{"compound": "amorphous InGaZnO4", "system": "O atom (of a hydroxyl; neighbours Ga at 1.87 Å (which has 4 O), Zn at 2.09 Å (4 O), Zn at 2.09 Å (4 O); H at 1.000 Å; 1.0 Å from the defect) at interstitial H (charge +1; as a hydroxyl; nearest metals Ga at 2.5 Å, Zn at 2.5 Å, Zn at 2.5 Å, Zn at 2.6 Å and Ga at 3.0 Å)", "method": "HSE06 ΔSCF on r²SCAN geometries", "remark": "a learned potential made the glass; without the cell's charged background, about 0.2 eV higher per unit of positive charge", "O 1s chemical shift in binding energy, referenced to the average of all O sites in the defect-free film [eV]": 2.14}